{"formula": "ClSeZr", "sg": "Pmmn", "xc": "r²SCAN+rVV10", "atomic volume [Å³ per atom]": 24.0}
{"formula": "GeNi₅", "sg": "C2/m", "xc": "r2SCAN", "G [GPa]": 82.0, "Young modulus [GPa]": 218, "Poisson ratio": 0.33, "crystallographic density D_x [g/cm3]": 9.33, "incompressibility K [GPa]": 211, "universal anisotropy factor A_U": 1.1}